Calculated properties

When a nitrogen–aluminum defect pair (N<sub>O</sub>–Al<sub>Zr</sub>) in monoclinic zirconium(IV) oxide (P2<sub>1</sub>/c) is calculated with HSE06 (remark: Al_Zr–N_O(+6) has rearranged away from the named sites; Al_Zr–N_O(+6) may not be converged), the metastable transition level (+6/+5) above E<sub>v</sub> is 1.12 eV and the metastable transition level (+6/+5) below E<sub>c</sub> is 4.09 eV.
We ran HSE06 on a strontium–nitrogen defect pair (Sr<sub>La</sub>–N<sub>O</sub>) in hexagonal lanthanum sesquioxide (P-3m1) (remark: the host may rearrange around N_O–Sr_La(0)) and found that its metastable acceptor level (0/−1) above E<sub>v</sub> is 1.96 eV and its metastable acceptor level (0/−1) below E<sub>c</sub> is 3.34 eV.